ZnNi6O8 (Cmmm); r2SCAN+U; highest magnetic moment on any atom: 1.66 Bohr magnetons; magnetization: 0.00 T; energy by which FM order is favored over the best competing order: -80.8 meV per magnetic atom